InYH6O6 [P-6] / PBEsol / static εr 13.5
Al4PSbAs2 [Cm] / PBE (remark: doubtful) / static εr 12.0
NbTaO5 [Cm] / PBE / static εr 23.4
SnTiBa2O6 [Fm-3m] / PBEsol / static εr 30.2